DFT results

Q: What does SCAN+rVV10 give for ScKSiSe$_2$S$_2$ (space group P2$_1$, no. 4)?
A: The hole mass (harmonic mean over directions) is 1.322 m_e.